antifluorite Mg2Si | HSE06@PBE | calculated E_gap 0.60 eV; vs measured: band gap 0.77 eV (antifluorite, 0 K, indirect)